Simulation summary

[r2SCAN] Ga4ZrO8 (space group R-3m): net magnetization = 0.0 Bohr magnetons per atom
[r2SCAN] CaMn4Al8 (space group I4/mmm): net magnetization = 0.0 Bohr magnetons per atom
[r2SCAN+U] Li2MgFeO4 (space group Pmn2_1): net magnetization = 0.5 Bohr magnetons per atom
[PBE0] CsCuF4 (space group I4/mcm): net magnetization = 0.0 Bohr magnetons per atom
[r2SCAN] Rh2GaAs (space group Pmn2_1): net magnetization = 0.0 Bohr magnetons per atom
[r2SCAN] Ba7Lu3Bi5O24 (space group P21/m): net magnetization = 0.0 Bohr magnetons per atom
[r2SCAN+rVV10] CoRu2S6 (space group P2_1/c): net magnetization = 0.1 Bohr magnetons per atom
[r2SCAN] O3-type NaCrS2 (space group R-3m) (remark: the magnetic order is undecided): net magnetization = 0.8 Bohr magnetons per atom